Computed values

P42/nmc La:ZrO2 (6.25% La on the cation sublattice, 1.56% compensating V_O on the O sublattice, dopants filling adjacent (010) cation planes in sequence, indexed in the polar-phase cell), Zr30La2O63 periodic cell, no epitaxial constraint, relaxed lattice by r²SCAN+rVV10 (remark: not checked against measurements) → smallest of the three pseudocubic lattice parameters 5.125 Å, bpc (apc ≤ bpc ≤ cpc) 5.128 Å, largest pseudocubic lattice parameter 5.203 Å